DFT results

Formula; Method; Result
oxygen on V(110) at +2% strain; HSE06 (our DFT code); "adsorption energy of oxygen at a coverage of 1/4 ML -5.83 eV; differential adsorption energy of oxygen on going from 1/4 to 1/2 monolayer -4.72 eV; E_ads(O) from 1/2 to 1 ML -3.64 eV; Φ(1/4 ML) − Φ(clean) -0.37 eV"
O₂ on (111)-oriented platinum strained by -2%, with an oxygen adlayer of 1/2 monolayer; PET-MAD (a learned potential); "O₂ dissociation barrier height 0.00 eV; dissociative adsorption energy of O₂ -0.516 eV"
insertion of GaH into the H₃Si–SnH₃ bond; CCSD(T) at the basis limit; "energy of the insertion transition state relative to the free reactants 41.78 kJ mol⁻¹; ΔE of reaction -98.43 kJ mol⁻¹; singlet-to-triplet excitation energy of the inserting species 210.59 kJ mol⁻¹"
(20-23) grain boundary in Ru with O in hole 1 and O in hole 2 and O in hole 3 and O for its tight atom; PET-MAD (a learned potential); "segregation energy normalized by the number of defects -1.38 eV; interfacial energy of the grain boundary -1.42 J/m2; volume expansion per unit boundary area 1.10 Å"
O₂ on an O-precovered Rh monolayer on Ti(0001) (1/4 ML O); PET-MAD (a learned potential); "O₂ dissociation barrier height 0.00 eV; dissociative adsorption energy of O₂ -4.98 eV"
HF attack at the F₂Si site of the hydrogen-terminated Si₂O₂ ring; CCSD(T) (PySCF, jul-cc-pV(D+d)Z); "barrier 0.441 eV; energy of reaction (Δ_rE) -1.566 eV"
a-Ti₀.₅₀Si₀.₅₀/Si contact sample #18 with Si-site Sb in the film (site #10, neighbors 4 × Ti, 2 × Si); r2SCAN (VASP, relaxed); "E_seg relative to the bulk -0.605 eV; ΔΦ_Bn -0.0688 eV; extra volume due to the impurity atom 3.35 Å3"
a Σ13(134) grain boundary in Rh with F in hole 1 and F in hole 2; PET-MAD (a learned potential); "segregation energy normalized by the number of defects -1.90 eV; interfacial energy of the grain boundary -0.225 J/m2; volume expansion per unit boundary area 0.760 Å"
Σ3 twist (110) molybdenum grain boundary with S substituting for Mo at the site of small atomic volume; PET-MAD (a learned potential, grain ang: 18, relaxed ang: 13); "segregation energy normalized by the number of defects -0.823 eV; volume expansion per unit boundary area 0.669 Å"
Sb-doped a-Ti₀.₅₀(Si,Ge)0.50/Si₀.₅Ge₀.₅ contact (sample 22, dopant on Ge site 3 in plane 4, with 2 Ge and 2 Si neighbors); PET-MAD (a learned potential, unrelaxed); E_seg relative to the bulk -0.0858 eV
Σ11(113) grain boundary in Ir with substitutional P at the loose site; r2SCAN (VASP, on a learned potential's structure, coarse mesh); "segregation energy normalized by the number of defects -1.66 eV; interfacial energy of the grain boundary -1.53 J/m2"
O hopping along Si⁰-Ge(for Si³⁺)-SiH2(for O) at a Si(111)/SiO2 interface, model E (entry 33: Si-Si 2.43 Å, Si-O-Si 131°); PET-MAD (a learned potential); "reaction energy ΔE for the diffusion step 0.229 eV; activation energy for migration 2.06 eV"